{"formula": "TaSn2S4Se2", "sg": "P-3m1, no. 164", "case": "neutral Sn self-interstitial (Sn_i), 36-atom supercell, referenced to the pure elements", "xc": "rVV10", "formation enthalpy [eV]": 0.19}
{"formula": "Li2PtF6", "sg": "P42/mnm, no. 136", "case": "neutral F vacancy (V_F) (site 1 of 2), 36-atom supercell, referenced to the pure elements", "xc": "SevenNet-0 (machine-learned potential)", "formation enthalpy [eV]": 2.32}
{"formula": "ZrSnPt2S8", "sg": "P3m1, no. 156", "case": "neutral S vacancy (V_S) (site 5 of 8), 36-atom supercell, referenced to the pure elements", "xc": "DFT-LDA", "remark": "doubtful: it includes the strain energy of another functional's geometry", "formation enthalpy [eV]": 2.26}
{"formula": "InGa7As2Sb6", "sg": "P1, no. 1", "case": "neutral Ga vacancy (V_Ga) (site 1 of 7), 32-atom supercell, referenced to the pure elements", "xc": "DFT-LDA", "remark": "doubtful: it includes the strain energy of another functional's geometry", "formation enthalpy [eV]": 2.36}
{"formula": "Ca2PtAu", "sg": "Fm-3m", "case": "neutral N interstitial, 32-atom cell, from the pure elements", "xc": "DFT (PBEsol)", "remark": "doubtful", "formation enthalpy [eV]": -0.03}
{"formula": "IrRh8", "sg": "I4/mmm", "case": "neutral O interstitial, 27-atom cell, Ir-rich", "xc": "vdW-DF-cx", "remark": "doubtful: it includes the strain energy of another functional's geometry", "formation enthalpy [eV]": 1.55}
{"formula": "In2GaAlP4", "sg": "Amm2, no. 38", "case": "neutral Ga self-interstitial (Ga_i), 32-atom supercell, referenced to the pure elements", "xc": "DFT (PBEsol)", "formation enthalpy [eV]": 2.99}
{"formula": "Y5Zr3N8", "sg": "R-3m, no. 166", "case": "neutral N vacancy (V_N) (next to 3 Y and 3 Zr), 32-atom supercell, referenced to the pure elements", "xc": "r2SCAN+SOC", "remark": "doubtful: it includes the strain energy of another functional's geometry", "formation enthalpy [eV]": 4.33}
{"formula": "K3WS4", "sg": "I-43m, no. 217", "case": "neutral K vacancy (V_K), 32-atom supercell, referenced to the pure elements", "xc": "r2SCAN-L", "remark": "doubtful: it includes the strain energy of another functional's geometry", "formation enthalpy [eV]": 1.01}
{"formula": "Hf3Rh2In3", "sg": "P31m, no. 157", "case": "neutral In vacancy (V_In), 48-atom supercell, referenced to the pure elements", "xc": "rev-vdW-DF2", "remark": "doubtful: it includes the strain energy of another functional's geometry", "formation enthalpy [eV]": 2.19}
{"formula": "TiTaAlN", "sg": "P-6m2, no. 187", "case": "neutral N vacancy (V_N), 32-atom supercell, referenced to the pure elements", "xc": "DFT (r2SCAN)", "remark": "doubtful", "formation enthalpy [eV]": 3.23}
{"formula": "Bi2Sb2S3", "sg": "R-3m, no. 166", "case": "neutral Bi-on-Sb antisite (Bi_Sb), 28-atom supercell, referenced to the pure elements", "xc": "SG4", "remark": "doubtful: it includes the strain energy of another functional's geometry", "formation enthalpy [eV]": -0.04}
{"formula": "LuH2Br", "case": "neutral H vacancy (V_H) (10-fold site) in a sheet, 32-atom supercell, referenced to the pure elements", "xc": "DFT (PBEsol)", "formation enthalpy [eV]": 1.15}
{"formula": "ordered Hf0.6Zr0.4N", "sg": "Cm, no. 8", "case": "neutral Zr vacancy (V_Zr) (site 1 of 2), 30-atom supercell, referenced to the pure elements", "xc": "DFT (PBEsol)", "formation enthalpy [eV]": 3.46}
{"formula": "Sr3Ta4O12", "sg": "Im-3", "case": "neutral B interstitial, 38-atom cell, from the pure elements", "xc": "SevenNet-0 (machine-learned potential)", "remark": "doubtful", "formation enthalpy [eV]": 3.17}
{"formula": "FeCo2PtN", "sg": "P4/mmm, no. 123", "case": "neutral H in an interstitial position (H_i), 30-atom supercell, referenced to the pure elements", "xc": "DFT (PBEsol)", "formation enthalpy [eV]": 0.04}